compound  symmetry  case  method  result
GaInO4Zn  P2/m  Li incorporated on the Zn sublattice, Ga and Zn ordered in rows, charge 0, spin 1/2, about C1 symmetry, nucleus: In with 6 O at 2.14 to 2.26 Å, 3.11 Å from the atom with the most spin  HSE  quadrupolar coupling constant C_Q of ¹¹⁵In 209 MHz; quadrupolar asymmetry parameter η_Q 0.58; site spin magnetisation (Voronoi-cell integration) -0.003 electrons; site-projected net spin of s character (PAW sphere) -0.001 electrons; atomic p spin population ρ_p (PAW sphere) -0.002 electrons
cubic In2O3  -  O self-interstitial, charge +1, spin 1/2, about C1 symmetry, nucleus: In with 6 O at 2.16 to 2.23 Å, 4.69 Å from the atom with the most spin  PBEsol on HSE06 geometries  quadrupolar coupling constant C_Q of ¹¹⁵In 143 MHz; site spin magnetisation (Voronoi-cell integration) 0.001 electrons